Crystal & Symmetry & Method & Energy per atom referenced to the P$\bar{4}$m2-ordered phase with 44% unlike pairs [meV/atom] \\
\hline
In3P2As & I-4m2 & r2SCAN meta-GGA & 0.003 \\